Calculated properties

1. hexagonal GaN, Na substitutional on Ga, charge 0, spin 1, about Cs symmetry, nucleus: Ga with 4 N at 1.87 to 1.98 Å, 3.96 Å from the atom with the most spin: HSE06 (remark: the isotropic part lacks core polarization) Fermi contact term for ⁶⁹Ga -6.86 MHz, b(⁶⁹Ga) (axial hf term, A∥ = a + 2b) 0.14 MHz